DFT results

Hf2 S8 Se1 Te1 [P-1]
functional: rVV10
remark: doubtful: the cell and its end members may not have kept one structure
energy relative to the composition-weighted average of HfTeS4 and HfSeS4 in their C2/m forms: 4.020 meV per atom